We ran LDA on PBEsol geometries on randomly distributed Nb_Ta substitutional defects in Ta (Im-3m) (6.0 per 100 lattice sites) and found that its g(E_F), electronic density of states per atom at the Fermi level is 1.2 states/(eV atom). When a freestanding [100]-oriented nanowire, 1.95 nm in diameter, of Mo (Im-3m) (60 atoms per repeat) is calculated with RPBE on rescaled r2SCAN geometries, the g(E_F), electronic density of states per atom at the Fermi level is 0.844 states/(eV atom). When a freestanding [2-1-10]-oriented nanowire, 0.97 nm in diameter, of Re (P6₃/mmc) (14 atoms per repeat) is calculated with RPBE on rescaled r2SCAN geometries, the g(E_F), electronic density of states per atom at the Fermi level is 0.898 states/(eV atom). We ran PBEsol on randomly placed Cl atoms on Si sites in NiSi (Pnma) (6.2 per 100 lattice sites, or 12% of the Si sites) and found that its g(E_F), electronic density of states per atom at the Fermi level is 0.35 states/(eV atom). When a suspended (10-10)-oriented film, 3.03 nm in thickness, of CW (P-6m2) (24 atomic layers, unlike faces with the top one C-terminated) is calculated with RPBE on rescaled r2SCAN geometries (remark: functionals differ widely on its moments), the g(E_F), electronic density of states per atom at the Fermi level is 0.239 states/(eV atom). We ran PBEsol on rescaled r2SCAN geometries on a free-standing 0.71 nm thick (110) film of Al3Zr (I4/mmm) (D023 structure, 5 atomic layers, both faces Al-terminated) and found that its g(E_F), electronic density of states per atom at the Fermi level is 0.571 states/(eV atom). When a suspended (100)-oriented film, 2.23 nm in thickness, of CTa (Fm-3m) (10 atomic layers) is calculated with PBEsol + non-self-consistent spin-orbit coupling on rescaled r2SCAN geometries, the g(E_F), electronic density of states per atom at the Fermi level is 0.289 states/(eV atom).